TaW3S4Se4 (Cm), Sb substitutional on Se (site 4 of 4), on 1 of 8 sublattice sites by SevenNet-0 (machine-learned potential) (remark: doubtful: it includes the strain energy of another functional's geometry) => substitution energy E_sub 1.10 eV
InAl7N8 (Cm), neutral Al vacancy (site 2 of 5), relative to the pure elements, supercell of 32 atoms by DFT-HSE06 => E_f 9.27 eV
La3Mn4Sn4 (Immm) by DFT-HSE06 (remark: not the ground state) => net magnetic moment μ 1.55 μB/atom
K3Ta2NbO9 (Cmmm), neutral F interstitial, 30-atom cell by optB88-vdW => M_tot per cell 1 μ_B, maximum local spin moment 0.618 μ_B
KLiCu2Br4 (I222), Zn substitutional on Li, on 1 of 4 sublattice sites by DFT-PBEsol => substitution energy E_sub 3.44 eV
ZrCrB (001) (P4/nmm), 20.1 Å slab by SevenNet-0 (machine-learned potential) => E_surf 1.22 J m-2
Cs2U2HfTiTe10 (P2/m) by DFT-PBEsol => net magnetic moment μ 0.23 μB/atom
Ti3Zn2N (001) (P4_132), 8.4 Å slab by DFT-PBEsol => work function Φ 3.77 eV
Ni2GaS3 (010) (Cc), 16.2 Å slab by HISS => calculated band gap 0.00 eV
PtGaGe (F-43m), (110) surface, 6.3 Å film by optB86b-vdW => work function Φ 4.77 eV
Cu2ZnIn2SeS4 (Cm) by DFT-r2SCAN => mixing energy relative to Cu2ZnIn2Se5 and Cu2ZnIn2S5 in the Cm structure 5.809 meV atom⁻¹
LaNiSi2 (R-3m), (11-20) surface, 3.9 Å film by AM05 => work function Φ 3.45 eV
La2AgBi (P4/mmm), Cd substituting for Ag, 1 in 8 by DFT-r2SCAN => unit-cell parameter a 5.373 Å, unit-cell parameter c 4.208 Å, average distance from the dopant site to its 14 nearest neighbors 3.661 Å, change in average atomic volume 0.443 %
LaZn4 (100) (Cmcm), 12.5 Å slab by HISS (remark: doubtful: it includes the strain energy of another functional's geometry) => E_surf 1.10 J m-2
Cu2GeS2Te (Imm2) by DFT-HSE06 => calculated direct band gap 1.248 eV, reciprocal of the direction-averaged inverse hole effective mass 0.295 m0
TiGaF5 (C2/c) by DFT-HSE06 (remark: doubtful) => calculated largest energy gap near the Fermi level 2.639 eV